Calculated properties

With PET-MAD-S 1.6+D3(BJ) (machine-learned potential), we obtain for In2Ga3As5 [C2] a Voigt–Reuss–Hill shear modulus of 34.57 GPa, a VRH Young's modulus of 87.28 GPa, a Poisson's ratio (Hill) of 0.263, an empirically estimated Vickers hardness of 5.220 GPa, an isotropic aggregate V$_{P}$ of 4.417 km/s and a shear sound speed (polycrystalline) of 2.506 km/s.

With rev-vdW-DF2, we obtain for ordered GeS$_{0.5}$Se$_{0.5}$ [Cc] a ΔH$_{f}$ of -0.31 eV atom⁻¹.

Calculations on Si3GeSn2 [Imm2] with PET-OMat-S (machine-learned potential) yield an atomic volume of 25.7 Å³ per atom.

With WC, we obtain for TiPt3Si4 [Pm] (-0.75% biaxial strain in the (001) plane) (remark: doubtful: the average over energy may be far from the value at the Fermi level itself, and can even change the other way) a D(E) averaged from about 0.2 eV below to about 0.2 eV above E$_{F}$ of 0.561 states/eV per atom.

With optB88-vdW, we obtain for HfGeSi [Fdd2] a lowest zone-center optical phonon frequency (negative if imaginary) of 103.3 1/cm.

Calculations on silicon(IV) oxide [Ima2] (+3% shear strain between [001] and [100]) with PBE yield an E(ε) − E(0) of 1.014 meV per atom and a shear stress of 0.563 GPa.

With PBE, we obtain for Hg$_{4}$GeS$_{6}$ [Cc] (-1.5% biaxial strain in the (001) plane) a computed E$_{g}$^dir of 0.345 eV.

Calculations on HfZr2Si3C6 [P31m] with MACE-MPA-0 (machine-learned potential) (remark: without LO-TO splitting) yield a highest Γ-point phonon frequency of 679 1/cm.